Q: What does the study of a defect in DD-RSH-CAM (with r²SCAN's lattice and size correction) give for a vacant O site (VO) in A-type dysprosium oxide (remark: 4f levels left out)?
A: The donor ionization energy of the anion vacancy relative to the conduction band edge from DD-RSH-CAM is 1.87 eV.

Q: What does r²SCANh give for S32 Ti15 W1 [R-3m] (no spin)?
A: The volumetric mass density is 3.41 g/cm³.